Calculated properties

| compound | method | shortest Si–Sc bond length between adsorbate and surface [Å] | shortest H–Sc bond length between adsorbate and surface [Å] | length of the longest Si-H bond within the adsorbed species [Å] | longest Si-Si bond length in the adsorbate [Å] |
|---|---|---|---|---|---|
| SiH3SiHSiH3 adsorbed on Sc/Si-terminated ScSi(010) (axes c < a < b) | rev-vdW-DF2 | 2.84 | 2.12 | 1.54 | 2.39 |